DFT results

Within DD-r²SCAN, a complex of a carbon-on-oxygen substitution and a lanthanum-on-hafnium substitution in baddeleyite-type HfO2 (O site type: 3 × Hf at mean 2.08 Å, spin polarization 1 μB at q = +2 and 2 μB at q = +1, metastable minimum used for q = +2) (remark: it has rearranged away from the named sites; one charge is never the lowest (negative U)) is found to have a total mass-weighted distortion ΔQ (+2/+1) of 3.11 amu^½ Å and a largest atomic displacement between the +2 and +1 charge states of 0.19 Å.